CsCl-type IrAl(110) / N-terminated rock-salt TaN(111) (7 atomic planes) / CsCl-type IrAl(110) junction, layers given from bottom to top, coincidence supercell of 8:12:8 surface cells, strain ≤ 3.2%, close-packed directions rotated by 7° then 7° from one crystal to the next
functional: PBEsol
remark: the same calculation in r2SCAN missed its lab check; an idealized interface; a layer is distorted or partly rebuilt; this functional has a lower form; counted to the lower form of the bare face
W_adh (lower IrAl/TaN interface): 0.96 J/m²
work of adhesion at the upper TaN/IrAl interface: 0.76 J/m²

c-CCCHCH2CHCCHCH/Pt(111)
functional: rev-vdW-DF2
closest C(ads)–Pt(surf) contact: 1.99 Å
longest C–C bond in the adsorbed species: 1.53 Å

amorphous In-Zn oxide (In:Zn = 5:1), O atom (bonded to 3 In; 3.19 Å from the defect) at interstitial H (charge -1; as H on metal; nearest metals In at 1.9 Å, In at 2.0 Å, In at 2.9 Å, In at 3.1 Å and In at 3.3 Å)
functional: LAK on r2SCAN geometries
remark: such values missed their lab check; a learned potential made the glass; usually not the lowest form at this charge; includes a lasting rearrangement of the glass
C_Q(¹⁷O): 4.76 MHz

galena (PbS) (Fm-3m), Y on Pb's site
functional: HSE06
remark: a further charge may be stable; this method missed its lab check
highest stable charge q: 1 e
lowest thermodynamically stable charge state: 0.00 e

beta-Si3N4, aluminum–silicon complex (Al(Si)–Si(N)), N site in a shell of 3 Si, mean radius 1.74 Å, charge states 0 and -1 with net moments of 0 μB and 1 μB respectively, the 0 state being metastable
functional: HISS
remark: a lower electronic state was found; one charge is never the lowest (negative U); the pair isn't bound at some charges; such values missed their lab check
vertical luminescence energy for conduction-band electron capture, initial defect charge 0: 1.75 eV
vertical absorption energy for exciting an electron from the defect at charge -1 to the conduction band: 4.51 eV
photon energy of vertical emission on hole capture at charge -1, if radiative: 2.12 eV
vertical optical transition energy for hole ionization at q = 0: 4.87 eV

one C atom on free-standing pristine monolayer 1H-WS2
functional: HSE06-D3(BJ) on r2SCAN+rVV10 geometries
remark: r2SCAN+rVV10 missed the one such barrier measured; the top is a crossing of two spin states, not a saddle; a lower state that displaces an atom of the sheet isn't counted; partly strain, at r2SCAN+rVV10's lattice constant
penetration barrier relative to the lowest-energy binding site: 2.09 eV

HF2⁻-mediated Si–O bond scission in aqueous SiF3-OZr(OH)3 (a molecular model of zirconium silicate), 3 extra explicit H2O, [etchant] = 1 M, associative pathway
functional: r2SCAN-D4/SMD//B3LYP-D4
remark: this method missed its lab check; the metal has fewer neighbors than in many solids, so may react far more easily than its film; the metal may hold too few waters; forms with a further bridge, which can be much lower, were left out
largest free energy barrier at 25 °C measured from the reactants or any preceding minimum: 53.2 kJ mol⁻¹
base-10 logarithm of the per-bond Eyring rate in s⁻¹ at 25 °C and an etchant concentration of 1 mol L⁻¹: 3.5

4H-SiC (P63mc) doped with manganese to 3.0×10²¹ cm⁻³ (6.25% of the carbon sites), periodic array of neutral dopants, site beside 4 Si (hexagonal), at the undoped r2SCAN lattice, site symmetry m, no spin-orbit coupling
functional: LAK on r2SCAN geometries
remark: not checked against measurements
calculated host Eg without dopants: 3.008 eV